Hhfac adsorbed on Ir(100), Hhfac: hexafluoroacetylacetone (enol) | detailed balance with unit sticking on r2SCAN+rVV10//rev-vdW-DF2 (remark: the same calculation in rev-vdW-DF2 missed its lab check on binding energies) | log10(k_des/s⁻¹) at 200 °C: -12.7 | log10(k_des/s⁻¹) at 300 °C: -7.1 | log10(k_des/s⁻¹) at 400 °C: -3.2
reaction Ru(C2H5)Cp(CO)2* → Ru(C2H5)Cp(CO)* + CO* on Ru(10-15) precovered with 8.9 O per nm², simulation cell of 1.69 nm² in the surface plane | r2SCAN+rVV10//rev-vdW-DF2 (remark: the same calculation in rev-vdW-DF2 missed its lab check on clean surfaces' barriers; the layer rearranges into a higher form than its reference, and a lower one may exist; the layer has a lower arrangement that the search missed; the barrier may be too high, as the path starts above the reactants' lowest state; the search may have missed a lower arrangement of the layer) | barrier height from the adsorbed reactant to the transition state: 0.86 eV
diamond (C), sulfur at a substitutional site complexed with oxygen at a substitutional site, minimum-energy configuration at every charge state | hybrid DFT (HSE06) | lowest principal value of the elastic dipole tensor for q = +1, EF = E_VBM (positive = expansive): 18.1 eV | middle eigenvalue of the elastic dipole tensor, charge state +1, EF at the valence band maximum (positive for lattice expansion): 31.3 eV | P1 in the +1 charge state for EF = Ev (elastic dipole principal values ordered P1 ≥ P2 ≥ P3, positive for dilatation of the crystal): 49.8 eV
adsorbate-free β-Si3N4(10-10), Al atom (in CH3Al; bonded to C, and to 3 N of the surface) of reacted AlMe3 (split into CH3Al (on N) and 2 × CH3 (on Si)), surface concentration Γ = 0.76 nm⁻² | PBEsol ΔSCF on r2SCAN+rVV10 geometries (remark: its lab check passed, but had no case like this; its calibration, in a metal, may not carry over; other products may be lower) | Al 2p3/2 BE (vs. E_vac of the adsorbate-free surface, one-point calibration to experiment): 79.49 eV
Ti(N(CH3)2)2Cl2 adsorbed on Si-terminated C54-TiSi2(111) precovered with 3.7 N(CH3)2 per nm², simulation cell of 1.36 nm² in the surface plane | optB88-vdW//rev-vdW-DF2 (remark: the same calculation in rev-vdW-DF2 missed its lab check on clean surfaces) | ΔE_ads (negative for stable adsorption): -0.68 eV
amorphous indium gallium zinc oxide with an atomic ratio of In:Ga:Zn = 1:3:6, O atom (of a hydroxyl; neighbours Zn at 1.95 Å (which has 4 O), Zn at 2.02 Å (4 O), Zn at 2.30 Å (5 O); H at 0.974 Å; 0.97 Å from the defect) at interstitial H (charge -1; as a hydroxyl; nearest metals Zn at 2.6 Å, Zn at 2.6 Å, Zn at 2.6 Å, Ga at 2.7 Å and Zn at 2.7 Å) | LAK on r2SCAN geometries (remark: such values missed their lab check; a learned potential made the glass; metals trap two of the electrons, and in HSE06 such forms are almost never as stable as charge +1; includes a lasting rearrangement of the glass) | ¹⁷O quadrupole coupling constant (C_Q): -5.35 MHz | EFG tensor asymmetry: 0.60
SiMe3(NMe2) adsorbed on Ge(100)-(2×1), with one SH and one H on each dimer, and every SH on the same side of the row, coverage 0.78 per nm², reacted: SiC5H16N (with H from the surface, unbound) | HSE06-D3//r2SCAN+rVV10 (remark: not checked against measurements; other products may be lower) | reactive adsorption energy from the gas (negative if exothermic): -0.88 eV
N on O's site with added H near the interface of amorphous Al2O3 on β-Ga2O3(-201), β-Ga2O3, 3.3 Å from interface 1 | hybrid DFT (HSE06) (remark: one site in one model; the passivant doesn't stay bonded at the defect; this method missed its lab check) | Fermi-contact term A_iso for N-14, atom of highest spin density, q = +1: 31.8 MHz